First-principles data

amorphous Co35Ti65, melt-quenched, begun with parallel moments | r2SCAN on PBEsol geometries (remark: some moments ended antiparallel, which may not be the lowest order; this functional tends to overestimate metals' moments; a learned potential made the glass) | mean size of an atom's magnetic moment: 0.10 μB | largest size of an atom's magnetic moment: 1.06 μB